r2SCAN gives Hf3ZrRh2 [P4mm] a hafnium 5d density of states at the Fermi energy per eV per hafnium atom of 0.55, a zirconium 4d density of states at the Fermi energy per eV per zirconium atom of 0.60 and a rhodium 4d density of states at the Fermi energy per eV per rhodium atom of 0.59.
r2SCAN gives Zr6CN2 [No. 162] an ε′(633 nm) of 2.7 and an ε2 at 633 nm of 16.